## Zn3Hg3S4Se2 (Cm, no. 8), neutral mercury-on-selenium antisite defect (next to 1 Hg and 3 Zn), supercell size: 36 atoms
PBEsol results
mean outward displacement of first-shell atoms from the defect site: 0.068 Å
maximum host-atom displacement Δr_max: 1.229 Å